Simulation summary

Within r²SCAN+rVV10, the reaction Cu(dmap)2 → Cu(dmap)* + dmap* (Cu(dmap)2 = bis(1-dimethylamino-2-propoxo)copper) on bare TiN(100) (1.78 nm² cell) (remark: a structure isn't fully relaxed) is found to have a Bader charge of the reacting Ti atom at the transition state of 1.91 e, a Bader charge of the reacting Cu atom at the transition state of 0.51 e, a Bader charge of the reacting O atom at the transition state of -1.21 e and a Bader charge of the reacting N atom at the transition state of -1.04 e.